With PBEsol+D3(BJ), we obtain for a 2D sheet of Cu2Bi2O2SSe in P4mm, no. 99 (2 ML) (remark: doubtful) a work function of 6.05 eV.

With DFT-r2SCAN, we obtain for Hf4N in Cmmm a formation energy of -0.81 eV per atom.

With DFT-PBEsol, we obtain for dihafnium silicide in P-62m, no. 189 an elastic constant C33 of 207.8 GPa, an elastic constant C44 of 103.8 GPa, a Poisson's ratio (Hill average) of 0.252, a longitudinal speed of sound in a polycrystal of 4.786 km/s, a transverse speed of sound in a polycrystal of 2.758 km/s and an elastic Debye temperature of 344.8 K.

Calculations on Au incorporated on the Cu sublattice in Ca4Cu in Pm-3m, no. 221 (1 in every 8 substituted) with DFT-r2SCAN yield a lattice constant a of 5.714 Å, a mean distance from the doped site to its 6 nearest neighbours of 2.890 Å and a change in volume per atom of 0.609 %.

With DFT-r2SCAN, we obtain for a neutral vacant Zn site in Fe4ZnGaC2 in P-6m2, no. 187 (32-atom simulation cell) a density of states within about 0.4 eV of the Fermi level of 0.452 states/eV per atom, a spin polarisation near the Fermi level of -50.08 %, a net spin moment of the cell of 24.19 μB and a largest spin moment on one atom of 1.719 μB.

With DFT-HSE06, we obtain for a (0001) slab of V4Mo in R-3m, no. 166 (slab thickness = 13.0 Å) a calculated band gap of 0.00 eV.

Calculations on Fe substituting for Ti in Ti3Al in P63/mmc (1 in 18) with MACE-MPA-0+D3(BJ) (machine-learned potential) yield a substitution energy of 0.38 eV.

Calculations on Re incorporated on the Ti sublattice in Ti3Se4 in P6_3/m, no. 176 (1 in every 12 substituted) with DFT-r2SCAN yield a lattice constant a of 9.787 Å, a lattice constant c of 3.575 Å, a mean distance from the doped site to its 6 nearest neighbours of 2.587 Å and a change in volume per atom of -1.428 %.

Calculations on WMoGeSi3 in Cmcm, no. 63 with MACE-MPA-0 (machine-learned potential) yield a volume of 13.9 Å³ per atom.

Calculations on a 2D sheet of dithallium oxide in R-3m, no. 166 (2 ML) with DFT (LDA) yield an electron affinity of 4.25 eV.

Calculations on the (110) surface of Gd3CuO6 in P-1 (8.8 Å film) with DFT-r2SCAN yield a largest spin moment on one atom of 6.907 μB.

Calculations on a (001) slab of germanium ditelluride in C2/c, no. 15 (slab thickness = 20.1 Å) with AM05 (remark: doubtful: it includes the strain energy of another functional's geometry) yield a surface energy of 0.31 J/m².